When the transition state of the gas-phase oxygen transfer Ru(dmbd)(CO)2 + N2O → RuO(dmbd)(CO)2 + N2 (singlet path; dmbd: 2,3-dimethylbutadiene) is calculated with ωB97X-D3(BJ) (remark: spin-contaminated), the breaking N–O bond length is 1.30 Å, the MBO(N–O) for the breaking bond is 1.12, the length of the forming Ru–O bond is 2.09 Å and the Mayer bond order of the incipient Ru···O bond is 0.49.

We ran HSE06 on r2SCAN geometries on a Zn atom (bonded to 4 O and 1 H; to 5 O without the defect; 1.73 Å from the defect) at an O vacancy holding two H (charge +2; as one H on metal and a hydroxyl; the missing O was bonded to 2 In and 2 Zn; nearest metals Zn at 1.8 Å, Zn at 2.3 Å, In at 2.5 Å, In at 2.6 Å and Zn at 2.8 Å) in amorphous In-Zn-O with In:Zn = 1:3 (remark: such values missed their lab check; a learned potential made the glass) and found that its nuclear quadrupole coupling constant C_Q of ⁶⁷Zn is 15.0 MHz.

We ran DFT-LDA on anatase TiO2 with 1 W for Ti and 2 N for O in 8 formula units (lowest arrangement found, stress-free, space group Cm, the ideal anatase cell's axes a ≤ b, single domain at 0 K and fixed strain) (remark: the same calculation in r2SCAN+rVV10 missed its lab check) and found that its lowest principal static k-value is 26.4, its intermediate principal static dielectric constant is 48.0 and its maximum principal static relative permittivity is 55.1.

We ran LAK on Hf5Sn4 (P6_3/mcm) (r2SCAN lattice parameters and atomic positions) and found that its product of bulk resistivity and electron mean free path for current along a, with constant mean free path is 30.9 ×10⁻¹⁶ Ω m², its (ρ₀λ)_c, constant mean free path is 14.7 ×10⁻¹⁶ Ω m² and its ρ_0λ from the directionally averaged conductivity in the constant-mean-free-path approximation is 22.6 ×10⁻¹⁶ Ω m².

We ran r2SCAN+rVV10 on one W atom on free-standing monolayer 1T-PtSe2 with one Pt vacancy (where it lands from above) (remark: this method missed its lab check; the atom pulls one of the sheet's from its place) and found that its height above the mid-plane of the sheet is 0.14 Å.

We ran ωB97M-V//ωB97X-D3(BJ) on gaseous GeMe2 (name: dimethylgermanium) (remark: a structure keeps a stray imaginary mode) and found that its ΔE for cation relaxation from the neutral equilibrium structure is -0.43 eV and its energy of the relaxed anion relative to the anion at the neutral geometry is -0.06 eV.

When WOCl3 adsorbed on W(110) is calculated with r2SCAN+rVV10//rev-vdW-DF2 (remark: the same calculation in rev-vdW-DF2 missed its lab check), the adsorption energy ΔE_ads (exothermic negative) is -5.44 eV and the E_form using solid W and HCl, H2O and H2 gases as references is -5.63 eV.

We ran scalar-relativistic CCSD(T) on the scandium–niobium neutral-atom pair in isolation (lowest potential curve found, separated-atom asymptote set to zero) (remark: not checked against measurements) and found that its interaction energy ΔE_int at 0.4 Å is 2844.8 eV, its interaction energy ΔE_int at 0.45 Å is 2034.7 eV, its interaction energy ΔE_int at 0.5 Å is 1500.1 eV, its interaction energy ΔE_int at 0.6 Å is 862.9 eV, its interaction energy ΔE_int at 0.7 Å is 518.9 eV and its interaction energy ΔE_int at 0.8 Å is 310.3 eV.

When the gas-phase dissociation Co(CO) → Co + CO is calculated with B2GP-PLYP-D3(BJ)//ωB97X-D3(BJ) (remark: not checked against measurements), the 0 K bond dissociation energy is 1.00 eV.

When an Ag_Ge center in GeSi3 (P-4m2) (ordered alloy, elemental reference states for all atomic chemical potentials) is calculated with r2SCAN with HSE06 band edges (remark: not checked against measurements), the midgap formation energy is 2.70 eV and the most stable charge state with the Fermi level at midgap is 0.00 e.

We ran RPBE on rescaled r2SCAN geometries on the O-O pair (O off-centre on a vacant Ir site) in Ir (Fm-3m) (108-site supercell) (remark: not checked against measurements; may include binding to the vacancy beside O; the two sharing one site, which wasn't tried, may be lower; the interaction reaches far, so further shells and periodic images may matter; only an order of magnitude, with no vibrational entropy) and found that its base-10 logarithm of the mass-action constant for pair formation at 100 °C (dilute solution, concentrations per host atom) is 10.1 and its base-10 logarithm of the mass-action constant for pair formation at 400 °C (dilute solution, concentrations per host atom) is 5.6.

We ran PBEsol ΔSCF on r2SCAN+rVV10 geometries on a C atom (bonded to 3 H and C; one of 3 alike) of intact adsorbed AlEt3 on amorphous InGaZnO4 with 6.9 OH per nm² (coverage 0.86 per nm²) (remark: its lab check passed, but had no case like this; one small patch, and a learned potential made the glass; the surface is metastable, as it has a lower form; at best metastable, as a reacted form is lower) and found that its E_B(C 1s) (adsorbate-free surface E_vac = 0, calibrated to one experimental line) is 289.01 eV.

We ran rev-vdW-DF2 on Ti(CH3CH(CH3)OH)(CH3CH(CH3)O)3(NH2) adsorbed on N/Ti-terminated TiN(100) and found that its max. C-O bond length (adsorbate) is 1.44 Å and its Ti–N bond length in the adsorbate is 2.16 Å.

When dissociative electron attachment to gas-phase BCl3(PH3) producing BCl3⁻ and PH3 is calculated with CCSD(T)//ωB97X-D3(BJ) (remark: not checked against measurements), the E_th (thermochemical, 0 K) is -0.29 eV.

When the reaction H2O* + O* → 2 OH* on Al/Ni-terminated NiAl(110) is calculated with optB88-vdW//rev-vdW-DF2 (remark: not checked against measurements), the energy of reaction with all species adsorbed separately is -0.11 eV.

When the reaction CH2NH* → CHNH* + H* on Al-terminated RuAl(100) is calculated with rev-vdW-DF2 (remark: not checked against measurements), the energy of reaction with all species adsorbed separately is 0.28 eV.

We ran r2SCAN molecular dynamics on one impact of a neutral 4 eV Xe atom on adsorbate-free Pt(111) (projectile launched 45° from the normal, aimed to miss one top-layer platinum atom by 0.97 Å and another by 1.34 Å, 0 K substrate, depths taken from the highest host atom, negative above it) (remark: one trajectory, not a mean) and found that its distance from the projectile to the nearest atom at 1.3 fs is 4.43 Å, its distance from the projectile to the nearest atom at 27.2 fs is 3.90 Å, its distance from the projectile to the nearest atom at 53.6 fs is 3.39 Å, its distance from the projectile to the nearest atom at 80.1 fs is 2.93 Å, its distance from the projectile to the nearest atom at 107.2 fs is 2.57 Å and its distance from the projectile to the nearest atom at 136.8 fs is 2.50 Å.

When the reaction RuCpEt(CO)2 → C9H9O2Ru* + H* (by C-H scission; RuCpEt(CO)2 = dicarbonyl(cyclopentadienyl)(ethyl)ruthenium) at a full inhibitor layer of acetic acid (bound by AcOH → C2H3O2* + ½ H2; 7.6 per nm²), less one molecule per cell, on Ru(0001) (clean surface) (10 Pa gas pressure, 1.57 nm² cell) is calculated with transition-state theory on r2SCAN+rVV10 (remark: not checked against measurements; a by-product's leaving isn't counted; a product has no bond to the surface, and might desorb; assumes that the H is carried off; other bonds change too; with estimated vibrations), the lg(r_net / s⁻¹) per site, competing pathways excluded, T = 150 °C is -9.4, the lg(r_net / s⁻¹) per site, competing pathways excluded, T = 250 °C is -8.2 and the lg(r_net / s⁻¹) per site, competing pathways excluded, T = 350 °C is -7.4.

When the reaction H* + H* → H2(g) (recombinative desorption) at neighbouring atoms of two dimers in one row (Ge-H and Ge-H) on otherwise clean Ge(001)-2×1, with one P atom as the first atom's partner in its dimer (2.56 nm² cell) is calculated with r2SCAN+rVV10 (remark: not checked against measurements), the energy change of reaction, final state = separated products is 1.39 eV, the reaction energy to the adsorbed products, before desorption is 1.38 eV and the energy required to desorb the gaseous product is 0.01 eV.

We ran r2SCAN meta-GGA on antipolar Pbca-HfO2 with 4.69% O-site vacancies that are not charge-compensated (Hf32O61 periodic cell, no epitaxial constraint, relaxed lattice) (remark: not checked against measurements) and found that its shortest lattice parameter of the pseudocubic cell is 5.002 Å, its intermediate pseudocubic lattice parameter is 5.034 Å and its pseudocubic long-axis length is 5.233 Å.

We ran r2SCAN ΔSCF on r2SCAN+rVV10 geometries on a surface Si atom (bonded to 3 Si, and to Si of the adsorbate; 0.4 Å below the adsorbate-free surface's top heavy atom) beside reacted SiH2I2 (split into H2ISi (on Si) and I (on Si)) on clean Si(100)-p(2×2) surface with asymmetric dimers (at a coverage of 0.85/nm²) (remark: its lab check passed, but had no case like this; other products may be lower) and found that its E_B(Si 2p3/2) (adsorbate-free surface E_vac = 0, calibrated to one experimental line) is 104.64 eV, its XPS chemical shift of Si 2p3/2 from the substrate component is 0.39 eV, its initial-state Si 2p3/2 chemical shift referenced to the substrate signal is 0.31 eV and its Si 2p3/2 final-state shift vs. the substrate line is 0.08 eV.

We ran a collision-limit estimate on ωB97M(2)//PBE0-D3(BJ) on the gas-phase reaction Ga(allyl)Cl2 → GaCl2 + allyl (remark: not checked against measurements) and found that its log10 of an upper bound on the high-pressure rate constant in s⁻¹ at 200 °C is -9.4, its log10 of an upper bound on the high-pressure rate constant in s⁻¹ at 300 °C is -4.5 and its log10 of an upper bound on the high-pressure rate constant in s⁻¹ at 400 °C is -1.1.

We ran r2SCAN-D4/SMD//B3LYP-D4 on the aqueous cleavage of the Si-O bond of Si(CH2SiH3)(OH)2-OSiH3 (a cluster model of a low-k film or a silane's monolayer) by HF with H3O⁺ (3 additional explicit water molecules, 1 M preassociated etchant, associative pathway) (remark: this method missed its lab check; in ωB97M-V/SMD it lies below a neighboring minimum, so is no barrier from that side) and found that its relative free energy of the second transition structure (H transfer) at 25 °C, with the sum of the isolated reactants set to zero is 27.0 kJ/mol, its ΔG(TS4) vs. separated reactants (H transfer, 25 °C) is 43.4 kJ/mol and its free energy of TS5 (Si-O bond breaking) at 25 °C with respect to the separated reactants is 47.1 kJ/mol.

We ran ωB97M-V/SMD//B3LYP-D4 on the second transition state in the aqueous cleavage of the Si-O bond of Si(SiH3)3-OH (a cluster model of silicon) by HF (3 further explicit waters, etchant at 1 mol/L, associative path; at this point: Si-O breaks and 2 H transfers) and found that its WBI of the Si–O bond to the leaving group is 0.43, its intrinsic atomic orbital partial charge on the central silicon atom is 0.60 e and its IAO charge on the leaving O is -0.85 e.

When an O atom (neighbours Ga at 1.84 Å (which has 4 O), Ga at 1.89 Å (3 O), In at 2.13 Å (6 O); 3.03 Å from the defect) at an O vacancy (charge +1; the missing O was bonded to 1 In and 2 Ga; nearest metals Ga at 1.8 Å, Ga at 2.0 Å, In at 3.1 Å, Ga at 3.2 Å and Zn at 3.3 Å) in a-InGaZnO (In:Ga:Zn = 1:4:1) is calculated with HSE06 on r2SCAN geometries (remark: a learned potential made the glass; this form is never the stable one in HSE06), the site-projected s spin magnetisation (PAW sphere) is 0.008 electrons and the l = 1 projected spin population in the atom's PAW augmentation sphere is 0.060 electrons.

When the aqueous cleavage of the Ge-H bond of GeH(GeH3)2-H (a cluster model of germanium) by HF (1 further explicit water, etchant at 1 mol/L, direct path with no adduct) is calculated with ωB97M-V/SMD//B3LYP-D4 (remark: this method missed its lab check), the ΔE_el(separated reactants → reactant complex) is -14.4 kJ/mol, the electronic energy of the transition state relative to the separated reactants (Ge-F forms, Ge-H breaks and H transfer) is 129.7 kJ/mol and the product complex (PC) electronic energy relative to infinitely separated reactants is -9.7 kJ/mol.

When O diffusing interstitially in Ti5Si3 (P6_3/mcm) is calculated with PBEsol on rescaled r2SCAN geometries (remark: not checked against measurements), the E_m (3D diffusion, without ZPE) is 4.68 eV and the E_m for 3D diffusion (incl. r2SCAN ZPE) is 4.67 eV.

We ran scalar-relativistic r2SCAN on the krypton–cesium neutral-atom pair in isolation (interaction energy as a fraction of the bare internuclear repulsion, lowest state identified) (remark: not checked against measurements) and found that its screening function of the repulsive pair potential at 3.5 Å is 1.08e-05 and its screening function of the repulsive pair potential at 3.75 Å is 5.36e-06.

We ran ωB97M-V//ωB97X-D3(BJ) on Nb(OH)⁻(g) → Nb⁻(g) + OH(g) (remark: not checked against measurements; an atom's spin-orbit lowering may be too small) and found that its fragmentation energy at 0 K is 4.74 eV.

We ran r2SCAN meta-GGA on Hf on Sn's site in rutile SnO2 (P42/mnm) (neutral) and found that its Hf–O distance to the 6 nearest O neighbors is 2.07 Å and its radial force constant k_r between Hf and each of its 6 nearest O neighbours is 6.3 eV/Å².

When an O atom (bonded to 2 In and 2 Ga at 1.90 to 2.29 Å) in amorphous In-Ga oxide (In:Ga = 2:1) (defect-free, quenched sample 2) is calculated with LAK on r2SCAN geometries (remark: such values missed their lab check; a learned potential made the glass), the ¹⁷O quadrupolar coupling constant C_Q is 3.10 MHz.

We ran r2SCAN+rVV10 on the reaction Hf(NMe2)4 → C8H23HfN4* + H* (by C-H scission; Hf(NMe2)4 = tetrakis(dimethylamido)hafnium) at a full inhibitor layer of acetic acid (bound by AcOH → C2H3O2* + ½ H2; 6.8 per nm²) on bare Co(0001) (1.47 nm² cell) (remark: the inhibitors move aside, over an unknown barrier) and found that its transition-state Bader charge of the reacting C atom is 0.50 e and its transition-state Bader charge of the reacting H atom is -0.24 e.